CuIn2AsTe2 (space group I-4m2) | r2SCAN+rVV10 | average volume per atom: 29.3 Å3/atom
CsThPd4Si2P2 (space group P4/mmm) | r2SCAN | total magnetic moment per atom: 0.00 Bohr magnetons per atom
La7Cu8RhO16 (space group P2/m) | r2SCANh | formation energy from the elements: -2.29 eV/atom
Sr2Ru2Al2B (space group I4/mmm) | r2SCAN | average volume per atom: 22.1 Å3/atom